Relaxed structures from a DFT study of Hf on Al's site next to Y on Al's site in AlN (P63mc)

They can include metastable forms and reference structures, such as a clean host or a free molecule. Learned potentials proposed many of the starting structures, and made any amorphous part.

A periodic cell (Al148HfN150Y, charge +1), relaxed in DD-r2SCAN (23.6% exact exchange):
300
Lattice="15.468 0 0 -7.734 13.3956 0 0 0 14.8518" pbc="T T T"
Al 0.009 1.793 0.001
Al 3.09 1.791 0.001
Al 12.418 1.868 0.005
Al -1.537 4.482 0.003
Al 1.548 4.461 0.001
Al 4.637 4.464 0
Al 7.721 4.483 0.003
Al 10.828 4.485 -0.001
Al -3.097 7.144 -0.001
Al -0.016 7.117 0
Al 6.196 7.126 0.003
Al 9.281 7.146 -0.001
Al -4.643 9.822 -0.001
Al 7.75 9.815 -0.001
Al -6.169 12.504 0.003
Al -3.126 12.504 0
Al 6.279 12.501 0.005
N 1.542 9.553 1.804
N -0.238 12.635 1.804
N 3.322 12.635 1.815
N 0.005 1.79 1.89
N 3.084 1.792 1.89
N 6.152 1.834 1.887
N 9.278 1.782 1.891
N 12.407 1.835 1.889
N -1.545 4.464 1.892
N 1.546 4.455 1.89
N 4.637 4.464 1.889
N 7.731 4.47 1.896
N 10.826 4.468 1.893
N -3.097 7.143 1.893
N -0.025 7.087 1.889
N 3.116 7.091 1.887
N 6.189 7.141 1.896
N 9.279 7.144 1.891
N -4.644 9.822 1.893
N -1.54 9.828 1.893
N 4.634 9.825 1.891
N 7.735 9.822 1.893
N -6.188 12.506 1.892
N -3.157 12.511 1.889
N 6.245 12.508 1.889
Al 1.547 0.895 2.477
Al 4.624 0.902 2.473
Al 7.673 0.949 2.478
Al 13.936 0.903 2.48
Al 10.876 0.975 2.493
Al 0.001 3.573 2.477
Al 3.092 3.572 2.476
Al 6.176 3.594 2.483
Al 9.277 3.584 2.483
Al 12.383 3.601 2.489
Al -1.563 6.234 2.485
Al 1.546 6.234 2.473
Al 4.653 6.232 2.483
Al 7.738 6.254 2.481
Al 10.823 6.256 2.478
Al -0.029 8.848 2.477
Al -3.098 8.929 2.476
Al 3.111 8.851 2.478
Al 6.195 8.923 2.483
Al 9.282 8.925 2.478
Al -4.664 11.606 2.485
Al -1.634 11.627 2.477
Y 1.515 11.592 2.466
Al 4.734 11.612 2.493
Al 7.762 11.604 2.489
N 1.545 0.893 4.368
N 4.639 0.894 4.367
N 7.732 0.889 4.374
N 10.829 0.891 4.377
N 13.918 0.892 4.373
N -0.002 3.572 4.368
N 3.093 3.573 4.367
N 6.186 3.576 4.372
N 9.28 3.568 4.372
N 12.373 3.575 4.376
N -1.552 6.25 4.373
N 4.642 6.25 4.372
N 1.546 6.251 4.367
N 7.734 6.252 4.369
N 10.825 6.252 4.367
N -3.092 8.932 4.367
N 0.005 8.931 4.373
N 3.088 8.932 4.374
N 6.182 8.933 4.372
N 9.279 8.93 4.367
N -4.645 11.607 4.373
N -1.545 11.615 4.373
N 4.638 11.613 4.377
N 7.734 11.608 4.376
N 1.546 11.61 4.637
Al 0.002 1.788 4.953
Al 3.091 1.788 4.951
Al 6.18 1.792 4.958
Al 9.277 1.785 4.967
Al 12.378 1.793 4.968
Al -1.545 4.466 4.958
Al 1.546 4.464 4.951
Al 4.637 4.464 4.957
Al 7.732 4.467 4.955
Al 10.825 4.469 4.956
Al -3.097 7.146 4.953
Al -0.002 7.137 4.958
Al 3.094 7.136 4.958
Al 6.187 7.143 4.955
Al 9.28 7.145 4.954
Al -4.642 9.822 4.953
Al -1.547 9.825 4.957
Al 1.545 9.791 5.041
Al 4.637 9.823 4.967
Al 7.735 9.821 4.956
Al -6.187 12.505 4.958
Al -3.102 12.505 4.958
Al -0.03 12.519 5.041
Al 3.118 12.518 5.042
Al 6.194 12.504 4.968
N 0 1.787 6.841
N 3.092 1.787 6.84
N 6.184 1.79 6.846
N -1.546 4.465 6.844
N 1.546 4.465 6.84
N 4.638 4.465 6.844
N 7.733 4.466 6.842
N 10.826 4.468 6.843
N -3.096 7.145 6.842
N -0.003 7.141 6.846
N 3.095 7.141 6.846
N 6.186 7.144 6.842
N 9.28 7.145 6.842
N -4.642 9.823 6.842
N -1.546 9.825 6.85
N 7.734 9.822 6.843
N -6.188 12.505 6.844
N -3.098 12.503 6.846
N 9.282 1.782 6.862
N 12.372 1.788 6.858
N 1.546 9.798 6.913
N 4.637 9.828 6.862
N -0.024 12.516 6.913
N 3.118 12.518 6.916
N 6.187 12.501 6.858
Al 1.547 0.895 7.426
Al 4.636 0.895 7.427
Al 13.926 0.897 7.428
Al 0.001 3.573 7.426
Al 3.092 3.572 7.426
Al 6.184 3.576 7.427
Al 9.279 3.579 7.426
Al 12.374 3.581 7.427
Al 1.546 6.248 7.427
Al 4.642 6.248 7.427
Al -1.551 6.25 7.425
Al 7.734 6.253 7.425
Al 10.826 6.254 7.427
Al -3.098 8.929 7.426
Al 6.192 8.927 7.426
Al 9.281 8.929 7.427
Al -4.644 11.608 7.425
Al 1.547 11.611 7.432
Al 7.74 11.606 7.427
Al 7.724 0.907 7.454
Al 10.831 0.904 7.469
Al -0.013 8.918 7.452
Al 3.1 8.916 7.454
Al -1.565 11.606 7.452
Al 4.651 11.609 7.469
N 1.547 0.894 9.315
N 4.636 0.895 9.315
N 7.727 0.902 9.337
N 13.927 0.897 9.315
N 0 3.573 9.315
N 3.092 3.572 9.316
N 6.185 3.575 9.315
N 9.28 3.581 9.313
N 12.373 3.58 9.314
N 1.546 6.248 9.315
N 4.641 6.25 9.315
N -1.551 6.251 9.313
N 7.735 6.253 9.313
N 10.826 6.253 9.316
N -3.099 8.928 9.314
N -0.01 8.924 9.335
N 3.097 8.921 9.337
N 6.194 8.926 9.313
N 9.281 8.929 9.316
N -4.643 11.607 9.313
N -1.558 11.606 9.335
N 7.739 11.606 9.314
N 10.828 0.894 9.369
N 1.551 11.613 9.353
N 4.641 11.611 9.369
Al 0.006 1.791 9.901
Al 3.091 1.788 9.9
Al 6.174 1.794 9.903
Al 9.267 1.806 9.896
Al 12.392 1.802 9.893
Al -1.544 4.469 9.896
Al 1.547 4.463 9.9
Al 4.638 4.465 9.899
Al 7.73 4.471 9.897
Al 10.827 4.472 9.898
Al -3.096 7.144 9.899
Al -0.003 7.133 9.899
Al 3.093 7.13 9.903
Al 6.189 7.14 9.897
Al 9.28 7.145 9.899
Al -4.643 9.823 9.899
Al -1.559 9.817 9.904
Al 1.543 9.812 9.898
Al 4.65 9.803 9.896
Al 7.738 9.821 9.898
Al -6.184 12.504 9.896
Al -3.106 12.507 9.899
Al -0.013 12.506 9.898
Al 3.09 12.501 9.939
Al 6.209 12.512 9.893
N 0.005 1.79 11.793
N 3.091 1.789 11.791
N 6.174 1.794 11.79
N 9.262 1.812 11.777
N 12.399 1.807 11.777
N -1.541 4.469 11.784
N 1.547 4.463 11.791
N 4.637 4.464 11.788
N 7.727 4.471 11.786
N 10.827 4.469 11.79
N -3.095 7.144 11.789
N -0.002 7.129 11.784
N 3.093 7.131 11.79
N 6.188 7.137 11.786
N 9.28 7.145 11.79
N -4.643 9.823 11.789
N -1.558 9.818 11.787
N 1.541 9.806 11.798
N 4.653 9.796 11.776
N 7.736 9.822 11.79
N -6.182 12.507 11.784
N -3.109 12.511 11.784
N -0.019 12.508 11.798
N 6.217 12.515 11.777
N 3.092 12.503 11.924
Al 10.829 0.981 12.306
Al 4.716 11.568 12.306
Al 1.55 0.894 12.374
Al 4.632 0.896 12.375
Al 7.722 0.912 12.355
Al 13.932 0.9 12.37
Al 0.002 3.576 12.374
Al 3.093 3.573 12.374
Al 6.182 3.579 12.372
Al 9.272 3.597 12.374
Al 12.383 3.595 12.37
Al -1.551 6.25 12.371
Al 1.545 6.244 12.375
Al 4.643 6.245 12.372
Al 7.734 6.253 12.374
Al 10.826 6.257 12.375
Al -3.102 8.926 12.377
Al -0.024 8.906 12.356
Al 3.103 8.912 12.355
Al 6.204 8.912 12.374
Al 9.284 8.928 12.375
Al -4.645 11.608 12.371
Al -1.581 11.603 12.356
Al 1.482 11.573 12.356
Al 7.757 11.607 12.37
N 7.733 0.921 14.241
N 10.833 1.093 14.196
N -0.045 8.886 14.236
N 3.116 8.917 14.241
N 4.815 11.516 14.196
N -1.609 11.595 14.236
N 1.547 0.893 14.267
N 4.636 0.895 14.268
N 13.915 0.89 14.269
N -0.001 3.574 14.267
N 3.093 3.573 14.265
N 6.185 3.583 14.262
N 9.267 3.615 14.265
N 12.387 3.618 14.258
N -1.556 6.249 14.259
N 1.545 6.249 14.268
N 4.647 6.245 14.262
N 7.737 6.254 14.265
N 10.826 6.26 14.266
N -3.104 8.925 14.268
N 6.217 8.899 14.265
N 9.286 8.926 14.266
N 1.41 11.531 14.307
N -4.648 11.604 14.259
N 7.779 11.6 14.258
Hf 3.149 12.536 14.667
Al 6.17 1.805 14.849
Al 9.243 1.857 14.849
Al 3.101 7.122 14.85
Al 1.512 9.693 14.813
Al -1.561 9.816 14.842
Al 4.682 9.757 14.849
Al -0.131 12.54 14.813

A periodic cell (Al148HfN150Y, net moment 1 μB), relaxed in DD-r2SCAN (23.6% exact exchange):
300
Lattice="15.468 0 0 -7.734 13.3956 0 0 0 14.8518" pbc="T T T"
Al -0.033 1.795 0.005
Al 12.399 1.794 0.006
Al -1.554 4.469 0
Al 1.534 4.478 0.001
Al -3.096 7.135 0
Al 0.005 7.119 0.004
Al 3.077 7.164 0.003
Al 9.287 7.153 0.005
Al -4.676 9.782 0
Al 1.557 9.808 0.003
Al 0.047 12.482 0.004
Al 6.171 12.506 0
N -0.002 1.788 1.898
N 3.1 1.778 1.89
N 9.281 1.781 1.89
N 12.379 1.79 1.897
N -1.549 4.466 1.892
N 1.546 4.462 1.894
N 4.641 4.47 1.894
N 7.731 4.472 1.891
N 10.824 4.464 1.891
N -3.094 7.144 1.892
N -0.002 7.137 1.895
N 3.087 7.145 1.896
N 6.186 7.146 1.89
N 9.283 7.145 1.896
N -4.646 9.817 1.895
N -1.544 9.822 1.89
N 1.548 9.814 1.899
N 4.639 9.823 1.892
N 7.733 9.824 1.892
N -6.192 12.5 1.895
N 0.016 12.491 1.922
N 3.099 12.503 1.895
N 6.184 12.506 1.893
N -3.107 12.473 2.044
N 6.199 1.804 2.169
Al 1.544 0.892 2.483
Al 10.833 0.892 2.479
Al 13.92 0.893 2.482
Al -0.003 3.574 2.478
Al 3.098 3.572 2.48
Al 9.274 3.57 2.475
Al 12.372 3.574 2.477
Al -1.549 6.249 2.478
Al 1.547 6.248 2.48
Al 10.826 6.249 2.477
Al 4.637 6.258 2.477
Al 7.733 6.257 2.479
Al -3.095 8.928 2.48
Al 0.006 8.921 2.482
Al 3.096 8.928 2.479
Al 6.185 8.931 2.474
Al 9.273 8.925 2.482
Al -4.681 11.582 2.532
Al -1.51 11.592 2.542
Al 1.563 11.599 2.486
Al 4.642 11.609 2.476
Al 7.724 11.609 2.478
Al 4.636 0.9 2.575
Al 7.759 0.875 2.556
Al 6.189 3.611 2.552
N 1.544 0.892 4.375
N 4.617 0.885 4.444
N 7.762 0.876 4.432
N 10.833 0.893 4.37
N 13.921 0.892 4.369
N -0.002 3.573 4.366
N 3.095 3.57 4.375
N 6.188 3.608 4.428
N 9.278 3.571 4.371
N 12.374 3.573 4.366
N -1.548 6.25 4.366
N 1.546 6.25 4.367
N 4.637 6.256 4.369
N 7.736 6.256 4.369
N 10.827 6.251 4.366
N -3.095 8.93 4.371
N 0 8.926 4.37
N 3.096 8.929 4.368
N 6.187 8.931 4.365
N 9.278 8.929 4.371
N -4.657 11.596 4.406
N -1.535 11.6 4.415
N 1.556 11.601 4.379
N 4.643 11.608 4.366
N 7.731 11.609 4.368
Al 6.192 1.792 4.941
Al 1.544 4.465 4.949
Al 10.828 4.466 4.948
Al -0.004 1.788 4.95
Al 3.081 1.789 4.984
Al 9.296 1.789 4.974
Al 12.377 1.788 4.95
Al -1.549 4.465 4.951
Al 4.633 4.478 4.974
Al 7.742 4.478 4.974
Al -3.094 7.141 4.951
Al -0.001 7.139 4.951
Al 3.092 7.146 4.951
Al 6.186 7.147 4.951
Al 9.281 7.144 4.952
Al -4.645 9.811 4.969
Al -1.545 9.81 4.97
Al 1.551 9.817 4.953
Al 4.641 9.823 4.951
Al 7.731 9.823 4.952
Al -6.199 12.502 4.968
Al -3.1 12.49 4.978
Al 0.017 12.491 4.99
Al 3.1 12.502 4.952
Al 6.185 12.502 4.952
N -0.004 1.788 6.837
N 6.188 1.788 6.849
N 12.377 1.788 6.838
N -1.548 4.466 6.839
N 1.541 4.467 6.835
N 10.831 4.468 6.836
N -3.094 7.141 6.839
N -0.001 7.14 6.839
N 3.091 7.145 6.839
N 6.187 7.148 6.839
N 9.282 7.145 6.84
N 1.549 9.818 6.839
N 4.641 9.823 6.841
N 7.732 9.823 6.841
N 3.099 12.502 6.839
N 6.186 12.502 6.841
N 3.087 1.788 6.869
N 9.29 1.79 6.858
N 4.635 4.472 6.858
N 7.74 4.472 6.858
N -4.642 9.818 6.854
N -1.547 9.812 6.854
N -6.193 12.501 6.852
N -3.095 12.495 6.867
N 0.005 12.496 6.872
Al 1.535 0.893 7.426
Al 4.646 0.894 7.434
Al 7.735 0.899 7.427
Al 10.836 0.89 7.425
Al 13.92 0.893 7.423
Al -0.003 3.573 7.423
Al 3.086 3.582 7.424
Al 6.187 3.573 7.427
Al 9.289 3.579 7.426
Al 12.375 3.573 7.424
Al -1.548 6.249 7.425
Al 1.546 6.251 7.423
Al 4.639 6.26 7.427
Al 7.733 6.259 7.427
Al 10.827 6.25 7.425
Al -3.096 8.921 7.428
Al 0.006 8.923 7.425
Al 3.095 8.929 7.426
Al 6.186 8.931 7.427
Al 9.276 8.928 7.428
Al -4.646 11.606 7.434
Al -1.547 11.6 7.433
Al 1.56 11.602 7.425
Al 4.642 11.608 7.427
Al 7.728 11.607 7.429
N 1.531 0.891 9.304
N 4.644 0.893 9.344
N 7.737 0.899 9.322
N 10.839 0.887 9.308
N 13.92 0.892 9.311
N -0.004 3.574 9.312
N 3.084 3.585 9.3
N 6.187 3.574 9.325
N 9.289 3.581 9.305
N 12.374 3.573 9.313
N -1.548 6.25 9.314
N 1.547 6.252 9.311
N 4.64 6.262 9.311
N 7.732 6.262 9.311
N 10.827 6.252 9.314
N -3.098 8.921 9.311
N 0.009 8.922 9.309
N 3.096 8.93 9.314
N 6.186 8.933 9.316
N 9.275 8.93 9.314
N -4.647 11.606 9.325
N -1.547 11.596 9.32
N 1.562 11.601 9.305
N 4.642 11.608 9.315
N 7.728 11.607 9.316
Al -0.008 1.789 9.898
Al 3.07 1.8 9.862
Al 6.198 1.794 9.919
Al 9.3 1.795 9.876
Al 12.377 1.787 9.897
Al -1.549 4.465 9.9
Al 1.54 4.469 9.898
Al 4.629 4.476 9.881
Al 7.744 4.475 9.882
Al 10.831 4.468 9.902
Al -3.095 7.139 9.901
Al 0.001 7.139 9.897
Al 3.091 7.147 9.898
Al 6.186 7.148 9.901
Al 9.281 7.145 9.898
Al -4.644 9.813 9.893
Al -1.544 9.8 9.881
Al 1.551 9.82 9.9
Al 4.64 9.824 9.901
Al 7.731 9.823 9.902
Al -6.199 12.506 9.892
Al -3.093 12.487 9.897
Al 0.015 12.493 9.864
Al 3.098 12.501 9.901
Al 6.184 12.504 9.9
N 3.044 1.815 11.729
N 9.321 1.804 11.749
N 0.025 12.479 11.733
N -0.013 1.793 11.785
N 6.202 1.795 11.847
N 12.383 1.792 11.784
N -1.551 4.467 11.79
N 1.534 4.472 11.787
N 4.613 4.485 11.759
N 7.757 4.486 11.76
N 10.832 4.47 11.792
N -3.095 7.138 11.792
N -0.001 7.133 11.785
N 6.185 7.148 11.791
N 9.285 7.147 11.785
N 3.085 7.15 11.786
N -4.644 9.807 11.779
N -1.541 9.782 11.761
N 1.548 9.818 11.788
N 4.639 9.825 11.791
N 7.732 9.825 11.792
N -6.203 12.512 11.779
N -3.088 12.471 11.807
N 3.097 12.504 11.791
N 6.182 12.506 11.789
Al 4.576 0.908 12.266
Al 7.812 0.861 12.31
Al 6.185 3.65 12.334
Al -4.679 11.588 12.343
Al -1.496 11.565 12.294
Al 1.529 0.902 12.367
Al 10.844 0.896 12.373
Al 13.918 0.895 12.375
Al -0.006 3.575 12.374
Al 3.083 3.584 12.36
Al 9.282 3.575 12.363
Al 12.374 3.573 12.374
Al -1.548 6.249 12.373
Al 1.546 6.252 12.374
Al 4.631 6.264 12.375
Al 7.738 6.263 12.373
Al 10.825 6.252 12.375
Al -3.095 8.923 12.367
Al 0.01 8.912 12.369
Al 3.093 8.931 12.377
Al 6.184 8.933 12.378
Al 9.275 8.926 12.373
Al 1.557 11.602 12.385
Al 4.64 11.61 12.378
Al 7.723 11.611 12.376
N 8.02 0.769 14.139
N 4.352 0.909 14.084
N 6.179 3.862 14.169
N -4.781 11.531 14.223
N -1.392 11.461 14.166
N 1.474 0.895 14.264
N 10.901 0.89 14.263
N 13.918 0.894 14.266
N -0.01 3.579 14.269
N 3.076 3.605 14.261
N 9.274 3.576 14.266
N 12.373 3.577 14.268
N -1.55 6.25 14.267
N 1.545 6.25 14.266
N 4.611 6.312 14.264
N 7.754 6.307 14.262
N 10.827 6.252 14.269
N -3.099 8.925 14.268
N 0.029 8.882 14.263
N 3.096 8.933 14.267
N 6.182 8.939 14.267
N 9.263 8.917 14.264
N 1.588 11.57 14.275
N 4.643 11.605 14.267
N 7.697 11.606 14.266
Al 2.983 1.826 14.841
Y 6.228 1.767 14.809
Al 9.373 1.775 14.839
Al 4.618 4.541 14.841
Al 7.745 4.541 14.841
Al 6.183 7.157 14.845
Al -1.506 9.74 14.845
Al 7.724 9.823 14.849
Al -6.245 12.502 14.846
Hf -3.015 12.477 14.839
Al 3.105 12.499 14.849
Al 10.825 4.467 14.85
Al 4.638 9.825 14.85

A periodic cell (Al148HfN150Y, charge -1, net moment 2 μB), relaxed in DD-r2SCAN (23.6% exact exchange):
300
Lattice="15.468 0 0 -7.734 13.3956 0 0 0 14.8518" pbc="T T T"
Al -0.002 1.785 0
Al 6.184 1.788 0
Al 9.277 1.788 0.004
Al 4.64 4.464 0
Al 7.732 4.465 0.005
Al 10.825 4.466 0.001
Al 6.186 7.141 0.004
Al 9.279 7.144 0.001
Al 1.54 9.821 0.024
Al -6.19 12.503 0
Al 6.188 12.504 0.004
N -0.006 7.104 1.837
N -1.586 9.84 1.837
N -0.003 1.781 1.888
N 3.088 1.784 1.885
N 6.181 1.789 1.888
N 9.274 1.786 1.894
N 12.376 1.787 1.884
N -1.551 4.448 1.874
N 1.545 4.444 1.873
N 4.639 4.46 1.888
N 7.731 4.464 1.893
N 10.823 4.464 1.889
N -3.101 7.141 1.875
N 3.1 7.121 1.859
N 6.183 7.14 1.894
N 9.277 7.143 1.889
N -4.658 9.83 1.874
N 4.66 9.832 1.871
N 7.735 9.826 1.884
N -6.194 12.504 1.888
N -3.114 12.513 1.873
N -0.019 12.521 1.859
N 3.109 12.517 1.871
N 6.186 12.503 1.894
N 1.533 9.817 1.979
Al 1.55 6.233 2.442
Al -0.088 8.881 2.406
Al 3.146 8.894 2.436
Al -1.562 11.622 2.442
Al 1.541 11.675 2.436
Al 1.543 0.892 2.474
Al 4.634 0.896 2.473
Al 7.723 0.897 2.489
Al 10.83 0.904 2.475
Al 13.918 0.893 2.477
Al -0.004 3.567 2.472
Al 3.092 3.567 2.473
Al 6.183 3.571 2.479
Al 9.278 3.572 2.48
Al 12.371 3.57 2.473
Al -1.558 6.233 2.459
Al 4.638 6.241 2.489
Al 7.732 6.25 2.48
Al 10.825 6.251 2.477
Al -3.116 8.931 2.459
Al 6.197 8.928 2.475
Al 9.277 8.931 2.473
Al -4.648 11.61 2.472
Al 4.639 11.61 2.478
Al 7.731 11.608 2.477
N -0.254 8.785 4.242
N -1.583 6.196 4.331
N 1.569 6.207 4.315
N 3.274 8.827 4.3
N -3.161 8.928 4.331
N -1.575 11.653 4.315
N 1.546 11.819 4.3
N 1.542 0.892 4.365
N 4.63 0.904 4.36
N 7.713 0.915 4.378
N 10.841 0.935 4.358
N 13.918 0.892 4.368
N -0.005 3.56 4.364
N 3.097 3.559 4.36
N 6.186 3.572 4.368
N 9.276 3.576 4.368
N 12.365 3.567 4.358
N 4.648 6.223 4.378
N 7.734 6.247 4.368
N 10.82 6.248 4.365
N 6.229 8.923 4.358
N 9.271 8.926 4.358
N -4.654 11.613 4.364
N 4.635 11.607 4.372
N 7.73 11.609 4.368
Hf 1.512 9.804 4.819
Al 1.549 4.445 4.946
Al 10.826 4.465 4.948
Al -3.087 7.149 4.933
Al -0.002 7.053 4.915
Al 9.279 7.145 4.948
Al -1.628 9.869 4.915
Al -3.111 12.517 4.946
Al -0.003 1.781 4.953
Al 3.088 1.784 4.952
Al 6.175 1.793 4.956
Al 9.274 1.788 4.952
Al 12.379 1.799 4.955
Al -1.56 4.446 4.953
Al 4.64 4.453 4.956
Al 7.731 4.464 4.951
Al 3.084 7.114 4.979
Al 6.185 7.139 4.952
Al -4.664 9.824 4.953
Al 4.702 9.812 4.965
Al 7.747 9.822 4.955
Al -6.194 12.505 4.953
Al -0.032 12.511 4.978
Al 6.186 12.503 4.957
Al 3.113 12.563 4.965
N 0 1.777 6.842
N 3.089 1.785 6.842
N 6.182 1.796 6.85
N 9.278 1.8 6.849
N 12.383 1.799 6.845
N -1.578 4.403 6.843
N 1.575 4.406 6.837
N 4.645 4.457 6.85
N 7.732 4.465 6.844
N 10.822 4.464 6.843
N -0.02 6.825 6.762
N -3.097 7.144 6.839
N 6.197 7.137 6.849
N 9.276 7.141 6.843
N -4.711 9.829 6.843
N 4.755 9.825 6.846
N 7.749 9.826 6.845
N -1.834 9.968 6.762
N -6.196 12.509 6.842
N 6.195 12.508 6.846
N -3.132 12.558 6.837
N 3.151 12.603 6.846
N 3.106 7.135 6.877
N 1.95 10.058 6.882
N -0.003 12.519 6.877
Y 0.062 8.967 7.192
Al 1.546 0.893 7.425
Al 4.63 0.915 7.432
Al 7.73 0.91 7.438
Al 10.843 0.942 7.442
Al 13.92 0.895 7.426
Al -0.002 3.564 7.418
Al 3.106 3.554 7.432
Al 6.19 3.575 7.432
Al 9.276 3.58 7.428
Al 12.36 3.561 7.435
Al -1.577 6.178 7.426
Al 1.56 6.182 7.424
Al 4.652 6.241 7.438
Al 7.737 6.245 7.428
Al 10.825 6.251 7.42
Al -3.173 8.943 7.426
Al 6.237 8.921 7.442
Al 9.263 8.925 7.435
Al -4.649 11.614 7.418
Al 4.643 11.612 7.423
Al 7.734 11.61 7.426
Al -1.601 11.657 7.424
Al 3.224 8.946 7.462
Al 1.625 11.717 7.462
N 1.547 0.894 9.318
N 4.639 0.901 9.324
N 7.733 0.907 9.331
N 10.832 0.912 9.334
N 13.921 0.896 9.32
N 0 3.571 9.315
N 3.099 3.569 9.324
N 6.19 3.575 9.323
N 9.28 3.578 9.321
N 12.369 3.574 9.327
N -1.551 6.246 9.324
N 1.552 6.244 9.325
N 4.651 6.245 9.331
N 7.738 6.249 9.321
N 10.826 6.252 9.315
N -3.101 8.931 9.324
N 6.205 8.926 9.334
N 9.279 8.927 9.327
N -4.642 11.612 9.315
N -1.552 11.619 9.325
N 4.643 11.612 9.326
N 7.736 11.609 9.32
N 3.133 8.924 9.356
N 1.56 11.648 9.356
N 0.019 8.943 9.488
Al 0.001 1.787 9.898
Al 3.092 1.786 9.906
Al 6.185 1.791 9.906
Al 9.281 1.795 9.909
Al 12.379 1.793 9.911
Al -1.546 4.463 9.902
Al 1.548 4.461 9.901
Al 4.643 4.463 9.906
Al 7.735 4.467 9.906
Al 10.826 4.469 9.904
Al -3.093 7.146 9.897
Al 0.003 7.145 9.923
Al 3.099 7.141 9.908
Al 6.194 7.142 9.909
Al 9.283 7.143 9.904
Al -4.643 9.826 9.902
Al -1.545 9.828 9.923
Al 1.575 9.841 9.919
Al 4.661 9.827 9.922
Al 7.742 9.826 9.911
Al -6.187 12.504 9.898
Al -3.098 12.507 9.901
Al -0.001 12.51 9.908
Al 3.106 12.52 9.922
Al 6.19 12.505 9.899
N 0 1.785 11.789
N 3.091 1.785 11.794
N 6.185 1.79 11.795
N 9.281 1.792 11.798
N 12.378 1.789 11.799
N -1.548 4.459 11.791
N 1.548 4.457 11.79
N 4.642 4.463 11.795
N 7.734 4.466 11.797
N 10.825 4.466 11.794
N -3.098 7.143 11.789
N 0 7.126 11.818
N 3.097 7.144 11.805
N 6.192 7.143 11.798
N 9.28 7.143 11.794
N -4.647 9.827 11.791
N -1.563 9.834 11.818
N 1.574 9.84 11.822
N 4.653 9.827 11.812
N 7.737 9.827 11.799
N -6.189 12.505 11.789
N -3.101 12.51 11.79
N 0 12.508 11.805
N 3.102 12.513 11.812
N 6.191 12.506 11.791
Al 0.008 8.936 12.344
Al 1.545 0.893 12.375
Al 4.638 0.897 12.375
Al 7.733 0.9 12.375
Al 10.829 0.903 12.381
Al 13.923 0.894 12.377
Al -0.001 3.569 12.372
Al 3.095 3.57 12.375
Al 6.187 3.573 12.381
Al 9.28 3.575 12.382
Al 12.373 3.574 12.376
Al -1.553 6.246 12.372
Al 1.551 6.242 12.374
Al 4.645 6.249 12.375
Al 7.735 6.251 12.382
Al 10.826 6.252 12.376
Al -3.103 8.93 12.372
Al 3.1 8.934 12.39
Al 6.195 8.928 12.381
Al 9.281 8.93 12.376
Al -4.644 11.612 12.372
Al -1.554 11.619 12.374
Al 1.552 11.615 12.39
Al 4.648 11.615 12.381
Al 7.735 11.612 12.377
N 1.544 0.892 14.265
N 4.638 0.898 14.263
N 7.732 0.903 14.261
N 10.825 0.901 14.267
N 13.92 0.892 14.267
N -0.003 3.567 14.259
N 3.096 3.569 14.263
N 6.187 3.573 14.269
N 9.278 3.574 14.271
N 12.369 3.571 14.263
N -1.56 6.242 14.255
N 1.552 6.238 14.256
N 4.647 6.246 14.261
N 7.733 6.25 14.271
N 10.821 6.249 14.264
N -3.109 8.925 14.255
N 0.002 8.933 14.265
N 3.092 8.932 14.29
N 6.192 8.926 14.267
N 9.276 8.928 14.263
N -4.648 11.611 14.259
N -1.556 11.623 14.256
N 1.547 11.609 14.291
N 4.646 11.614 14.265
N 7.732 11.611 14.267
Al 3.091 1.786 14.85
Al 12.374 1.788 14.85
Al -1.55 4.46 14.843
Al 1.545 4.455 14.843
Al -3.099 7.142 14.843
Al -0.003 7.13 14.813
Al 3.097 7.131 14.835
Al -4.648 9.825 14.843
Al -1.562 9.829 14.813
Al 4.651 9.828 14.843
Al 7.735 9.824 14.85
Al -3.104 12.508 14.843
Al -0.011 12.514 14.835
Al 3.102 12.511 14.843
